DFT-HSE06 run on zincblende ZnSe (No. 216), point defect Se(Zn), net spin moment: 1 μB for charge +1, 0 μB for charge 0 (remark: such values missed their lab check) finished: relaxation energy (charge +1, from the geometry of charge 0) = 0.37 eV, Huang Rhys factor (charge +1, from the geometry of charge 0) = 24, effective phonon energy (charge +1, along the +1/0 configuration coordinate) = 14 meV, relaxation energy (charge 0, from the geometry of charge +1) = 0.56 eV, Huang Rhys factor (charge 0, from the geometry of charge +1) = 35, effective phonon energy (charge 0, along the +1/0 configuration coordinate) = 15 meV
RPBE at r²SCAN's lattice run on HfSiO4 (I41/amd), vacancy of O next to interstitial H, charge -2, C1 symmetry finished: bond length H-Hf (the shortest at the defect, 96-site cell, one k-point) = 1.876 Å
TASK on r²SCAN+rVV10 geometries run on wurtzite-phase Al0.67Sc0.33N(0001) layer between two platinum (111) contacts held at the same potential, 8 cation monolayers, zigzag cation ordering, fcc Pt electrodes strained to the film's in-plane lattice, abrupt single-domain, electrode metal of the first plane at the top interface swapped for Ru, P pointing from the bottom interface toward the top one (remark: not checked against measurements) finished: out-of-plane electric field in the film (negative if it opposes the polarization) = -0.2 MV/cm
rev-vdW-DF2 run on reaction Al(CH3CH(CH2)CH3)(EtCp)* → Al(EtCp)* + CH3CH(CH2)CH3* on Al-terminated RuAl(100) finished: Al-C distance in the transition state (breaking bond) = 2.44 Å, magnitude of the transition state's imaginary frequency (rigid slab) = 90 cm-1, net Bader charge on the adsorbate in the transition state = -0.93 e, zero-point correction to the forward barrier = 0.01 eV
ωB97X-D3(BJ) run on the transition state of the gas-phase ligand exchange TiH2F2 + SiH4 → TiH3F + SiH3F, singlet path finished: Ti-F distance (breaking bond) = 1.96 Å, Ti-F Mayer bond order (breaking bond) = 0.39, Si-H distance (breaking bond) = 1.73 Å, Si-H Mayer bond order (breaking bond) = 0.44, Ti-H distance (forming bond) = 1.78 Å, Ti-H Mayer bond order (forming bond) = 0.52
HSE06 on r²SCAN+rVV10 geometries run on monoclinic (P21/c) HfO2 with Sr on 6.25% of the cation sites and compensating vacancies on 3.12% of the O sites, clamped to the polar phase's (001) plane at +2% biaxial strain, in its own lowest orientation, one quasi-random Hf30Sr2O62 cell (remark: not checked against measurements) finished: energy relative to the polar Pca21 film = -54.4 meV per formula unit
r²SCAN+rVV10 on rev-vdW-DF2 geometries run on bare Cu(100), ordered monolayer of the sulfonic acid C12H26O3S (R-SO3H → RSO3* + ½ H2, R = dodecyl) (remark: not checked against measurements; a small difference, which magnifies errors) finished: reaction energy per added molecule (on going from 4.51 to 5.26 per nm², negative if favourable) = -2.1 eV
HISS run on cubic diamond (C), Ge(C)–Mg(C) complex, net spin moment: 0 μB for charge 0, 1 μB for charge -1 (remark: it has rearranged away from the named sites) finished: mass-weighted displacement ΔQ between the charge states (0/-1) = 2.15 amu^½ Å, largest displacement of an atom between the charge states (0/-1) = 0.38 Å
DFT-HSE06 run on α-quartz GeO2, point defect Cu(i) (remark: a lower state may be missing; a less sure level; this method missed its lab check on levels) finished: classical barrier to nonradiative capture (electron capture at charge +2) = 0.69 eV
ωB97M-V/SMD//B3LYP-D4 run on HF-induced Si–Si bond breaking in the water-solvated silicon model cluster Si(OH)3-Si(OH)3, 3 added explicit waters, c(etchant) = 1 mol/L, along the associative path (remark: this method missed its lab check) finished: Gibbs energy of the product complex relative to the separated reactants (25 °C) = -136.9 kJ/mol
DFT-r2SCAN run on TiSi (Pnma), Br migration by the interstitial mechanism, at rest Br takes a site of Si and pushes that atom out, at the highest saddle for diffusion along [010], Br next to 2 Si and 4 Ti, host Ti displaced off the lattice sites finished: shortest Br-Si distance = 2.19 Å, shortest Br-Ti distance = 2.25 Å, distance of Br from the nearest ideal Ti site (a vacated one) = 1.49 Å, length of Br's hop = 2.55 Å
DFT-HSE06 run on HfO2 (No. 29), Sr(Hf)–Ti(Hf) complex, lowest-energy configuration for each charge state (remark: the pair may not be bound; the supercell may bias an open shell's anisotropy; not checked against measurements) finished: transition level above the valence band top at a hydrostatic volume change of -1.5% (-3/-4) = 5.795 eV, transition level above the valence band top at a hydrostatic volume change of +1.5% (-3/-4) = 5.620 eV, transition level above the valence band top at -2% biaxial strain in the (001) plane (-3/-4) = 5.809 eV, transition level above the valence band top at +2% biaxial strain in the (001) plane (-3/-4) = 5.593 eV, transition level above the valence band top at -1% strain under uniaxial stress along [100] (-3/-4) = 5.695 eV, transition level above the valence band top at +1% strain under uniaxial stress along [100] (-3/-4) = 5.712 eV